First-principles data

Task: estimate the rev-vdW-DF2 result for the reaction SiH2Cl* → SiH2* + Cl* on Ni/Si-terminated NiSi(010) (axes b < a < c) (remark: this method missed its lab check).
Answer: activation energy from the adsorbed reactant 0.02 eV

Task: estimate the rev-vdW-DF2 result for the reaction Ru(PhEt)(chd)* → Ru(cyclo[C(CHCH3)CHCHCHCHCH])(chd)* + H* on Ru(10-11) (PhEt: ethylbenzene, chd: 1,3-cyclohexadiene) (remark: this method missed its lab check).
Answer: activation energy from the adsorbed reactant 0.44 eV and transition-state level on the energy profile, with the gas-phase reactant as zero -1.72 eV

Q: What does optB88-vdW//rev-vdW-DF2 give for the reaction CH3CH* → CH3* + CH* on Si-terminated tetragonal MoSi2(112) (remark: the same calculation in rev-vdW-DF2 missed its lab check)?
A: The activation energy from the adsorbed reactant is 1.81 eV.

Task: estimate the RPBE//rev-vdW-DF2 result for the reaction Co(CH2CCH2)(CO)* → Co(CH2CCH2)* + CO* on Co(0001).
Answer: activation energy from the adsorbed reactant 0.33 eV

Task: estimate the optB88-vdW//rev-vdW-DF2 result for AlF$_3$* → AlF$_2$* + F* on Ir(111) (remark: the same calculation in rev-vdW-DF2 missed its lab check).
Answer: activation energy from the adsorbed reactant 1.11 eV and transition-state level on the energy profile, with the gas-phase reactant as zero -0.16 eV

Task: estimate the rev-vdW-DF2 result for cyclo[CH$_2$CH$_2$CH$_2$CH$_2$CHCH]* → cyclo[CH$_2$CH$_2$CH$_2$CHCHCH]* + H* on Cu(111) (remark: this method missed its lab check).
Answer: activation energy from the adsorbed reactant 1.05 eV and transition-state level on the energy profile, with the gas-phase reactant as zero 0.44 eV

Q: What does rev-vdW-DF2 give for CH$_3$C(CH$_2$)CH$_3$* → CH$_3$C(CH$_2$)CH$_2$* + H* on Mo(111) (remark: this method missed its lab check)?
A: The activation energy from the adsorbed reactant is 0.21 eV and the transition-state level on the energy profile, with the gas-phase reactant as zero is -1.17 eV.

Task: estimate the r²SCAN+rVV10//rev-vdW-DF2 result for the reaction Al(C2H5)(acac)* → Al(C2H5)* + acac* on Al/Co-terminated CoAl(110) (acac: acetylacetonate) (remark: the same calculation in rev-vdW-DF2 missed its lab check; the program warned about an electronic state; the saddle has no imaginary mode on a rigid slab; DFT didn't follow the whole path; the slab's lower magnetic state isn't used).
Answer: activation energy from the adsorbed reactant 0.83 eV

Q: What does rev-vdW-DF2 give for I atom transfer from adsorbed SiIOH to the Si-terminated Mo$_3$Si(110) surface, leaving SiOH* (remark: this method missed its lab check)?
A: The activation energy from the adsorbed reactant is 0.14 eV.

Task: estimate the optB88-vdW//rev-vdW-DF2 result for Pt(CH$_2$)* → Pt* + CH$_2$* on the Pt(111) surface (remark: the same calculation in rev-vdW-DF2 missed its lab check).
Answer: activation energy from the adsorbed reactant 0.76 eV

Q: What does rev-vdW-DF2 give for CH$_3$CH(CH$_3$)O* dissociation to CH$_3$CHCH$_3$* + O* on the (110) face of the γ phase of TiAl, Al-terminated (remark: this method missed its lab check)?
A: The activation energy from the adsorbed reactant is 0.93 eV.

Q: What does optB88-vdW//rev-vdW-DF2 give for H atom transfer from adsorbed CH$_4$ to the Si-terminated CoSi$_2$(111) surface, leaving CH$_3$* (remark: the same calculation in rev-vdW-DF2 missed its lab check; the barrier may be too low, as DFT didn't follow the whole path)?
A: The activation energy from the adsorbed reactant is 1.40 eV and the transition-state level on the energy profile, with the gas-phase reactant as zero is 1.24 eV.